We ran r2SCAN ΔSCF on N on C's site next to P on C's site in 4H-SiC (space group P63mc) (4H polytype, charge 0, on the C site with 4 Si at 1.89 Å and the C site with 4 Si at 1.88 to 1.90 Å, atom: P with 4 Si at 2.15 to 2.29 Å, part of the defect) (remark: such values missed their lab check, which had only other elements) and found that its core-level P 2p binding-energy shift (relative to P on Si's site at charge +1) is -3.73 eV, its initial-state part of the P 2p shift (relative to P on Si's site at charge +1) is -3.58 eV and its final-state (screening) part of the P 2p shift (relative to P on Si's site at charge +1) is -0.15 eV.